Calculated properties

When TiReSi in P-62m (r2SCAN structure) is calculated with r2SCAN + SOC + Boltzmann transport with a constant mean free path (remark: the same calculation in r2SCAN missed its lab check; so anisotropic that a polycrystal's value can lie far from the mean), the apparent carrier density from the size of the mean Hall coefficient at 295 K is 0.379 ×10²² cm⁻³ and the Hall mobility at 295 K per nm of mean free path is 4.48 cm²/(V s).
When a regular Ga-O bond near the interface of amorphous Al2O3 on β-Ga2O3(-201) (1.8 Å into the β-Ga2O3 from interface 1, total charge 0, reaction: Ga-O + H2 → Ga-H + H-O) is calculated with HISS (remark: one path at one site in one model; not checked against measurements), the energy of the transition state relative to the neutral site alone and H2 in the gas is 3.35 eV.
We ran r2SCAN on r2SCAN+rVV10 geometries on the (10-10) 180° domain wall in wurtzite Al0.667Lu0.333N (the zigzag inversion boundary IDB*, one random arrangement of 216 sites) (remark: not checked against measurements) and found that its wall energy is 154 mJ/m² and its mean barrier for the wall to move one step, held flat is 376 mJ/m².
We ran harmonic transition-state theory on rev-vdW-DF2 on the splitting of surface-bound AlI into adsorbed aluminum and iodine atoms on Mo(110) (remark: this method missed its lab check on barriers) and found that its log10 of the forward rate constant in s⁻¹ (200 °C) is 12.1, its log10 of the forward rate constant in s⁻¹ (300 °C) is 12.1, its log10 of the forward rate constant in s⁻¹ (400 °C) is 12.1, its log10 of the backward rate constant in s⁻¹ (300 °C, per site at unit coverages) is 8.3 and its log10 of the reaction probability per collision from the gas (300 °C) is 0.0.
We ran ωB97M-V/SMD//B3LYP-D4 with 12 explicit outer waters on [MoO3(C2H4NO2)2]2- (solvent: water) (octahedral, singlet, ligand bound by 2 amine N and 1 carboxyl O; ligand, in any protonation state: glycinate) and found that its total intrinsic atomic orbital charge on the outer waters is -0.63 e.
When Ge in Fd-3m (in compression along [110], other stresses relaxed) is calculated with r²SCAN, the volume change (at 12% compressive strain) is -7.3 %, the volume change (at 14% compressive strain) is -8.3 %, the volume change (at 15% compressive strain) is -8.5 %, the volume change (at 15.5% compressive strain) is -8.4 % and the volume change (at 16% compressive strain) is -7.8 %.
We ran PBE0-D3(BJ)//ωB97X-D3(BJ) on the gas-phase dissociative electron attachment e⁻ + GeHBr2 → GeBr2⁻ + H (remark: not checked against measurements) and found that its thermochemical threshold energy at 0 K is -0.30 eV.
We ran LC-ωPBE-D3(BJ)/SMD//B3LYP-D4 with no outer waters on the aqueous-phase complex formation step [AlF2(H2O)4]⁺ + F⁻ ⇄ [AlF3(H2O)3] + H2O (remark: the same calculation in ωB97M-V/SMD missed its lab check; the method's mean absolute error on like measurements is 8.8 log units) and found that its log10 of the binding constant at 25 °C is 18.5.
When Si3H8 adsorbed on Si-terminated ZrSi2(021) (axes c < a < b) is calculated with rev-vdW-DF2 (remark: a pose with a barely broken bond is lower; some starts fell apart, so it may be short-lived), the zero-point energy change on adsorption is 0.02 eV, the net Bader charge on the adsorbate is -0.17 e, the work function change on adsorption (one adsorbate per 0.92 nm²) is -0.42 eV and the highest harmonic wavenumber of the adsorbate is 2162 cm-1.
When O interstitial near the amorphous Al2O3/amorphous InGa3Zn2O8 interface (0.9 Å into the amorphous InGa3Zn2O8 from interface 2, bonded to 1 Al + 1 In + 1 O at charge +2, bonded to 1 Ga + 1 In + 1 Zn at charge -2) is calculated with HISS (remark: one site in one model; a metastable level in HSE06; the same calculation in HSE06 missed its lab check), the transition level above valence band of amorphous InGa3Zn2O8 (+1/0) is 1.01 eV.
When a Ga atom (bonded to 4 O; 3.94 Å from the defect) at interstitial H (charge -1; as H on metal; nearest metals Zn at 1.6 Å, Zn at 1.7 Å, In at 2.6 Å, Ga at 2.9 Å and Zn at 3.2 Å) in amorphous indium gallium zinc oxide with an atomic ratio of In:Ga:Zn = 2:1:1 is calculated with HSE06 on r2SCAN geometries (remark: such values missed their lab check; a learned potential made the glass; usually not the lowest form at this charge; includes a lasting rearrangement of the glass), the quadrupole coupling C_Q of ⁷¹Ga is 21.9 MHz.
We ran r2SCAN+rVV10 on the reaction Si-H + NH3 → Si-NH2 + H2 of one molecule with one Si-H bond in hydrogenated amorphous silicon carbonitride (SiCN:H) with 21% H (modelled as Si46N32C26H28) (at one 1.49 Å bond picked as typical, with the attacked Si bonded to 1 H, 1 N and 2 C, and the leaving H to 1 Si) (remark: the glass is a bond-switching model; this glass's gap and easiest reactions may be those of defects; the highest of 2 saddles; a higher saddle may lie on the way) and found that its zero-point correction to the transition-state energy (relative to the free gas and the empty glass) is 0.02 eV.
When gaseous Cu(acac)(PF3)⁺ (doublet, cation of: (acetylacetonato)(trifluorophosphine)copper) is calculated with ωB97X-D3(BJ), the Hirshfeld charge on the Cu atom is 0.40 e, the Hirshfeld charge on the acetylacetonato ligand is 0.41 e, the Hirshfeld charge on the trifluorophosphine ligand is 0.19 e, the Hirshfeld spin population on the Cu atom is 0.01, the Hirshfeld spin population on the acetylacetonato ligand is 0.98 and the Hirshfeld spin population on the trifluorophosphine ligand is 0.00.
When Cu on In's site in bixbyite In2O3 in Ia-3 (S6-symmetric In site, neutral, 2 unpaired electrons, 1e20 defects/cm³) is calculated with PBEsol (partly with r2SCAN force constants) + T-matrix and Boltzmann transport (remark: the same calculation in r2SCAN missed its lab check; leaves out scattering by the defect's spin or reorientation), the mean phonon-defect scattering rate from the force-constant change alone (0.5 THz) is 0.0094 ns⁻¹, the mean phonon-defect scattering rate from the force-constant change alone (1 THz) is 0.12 ns⁻¹, the mean phonon-defect scattering rate from the force-constant change alone (1.5 THz) is 0.56 ns⁻¹, the mean phonon-defect scattering rate from the force-constant change alone (2 THz) is 1.8 ns⁻¹, the mean phonon-defect scattering rate from the force-constant change alone (3 THz) is 20 ns⁻¹ and the mean phonon-defect scattering rate from the force-constant change alone (4 THz) is 21 ns⁻¹.
When a single gas-phase pair of neutral Mg and Pb atoms (lowest electronic state found, classical scattering by the repulsive part of the potential, by centre-of-mass energy) is calculated with scalar-relativistic PBE0 (remark: not checked against measurements), the momentum-transfer cross section (at 100 eV) is 4.13 Å², the momentum-transfer cross section (at 300 eV) is 2.51 Å², the momentum-transfer cross section (at 1000 eV) is 1.28 Å² and the momentum-transfer cross section (at 3000 eV) is 0.636 Å².
When orthorhombic antipolar Hf0.5Zr0.5O2 (space group No. 61, Pbca) containing beryllium on 9.38% of its cation sites and charge-balancing oxygen vacancies on 4.69% of its O sites (stress-free, one quasi-random Zr15Hf14Be3O61 cell) is calculated with LDA (remark: not checked against measurements), the shortest edge of the pseudocubic cell is 4.997 Å, the middle edge of the pseudocubic cell is 5.021 Å and the longest edge of the pseudocubic cell is 5.152 Å.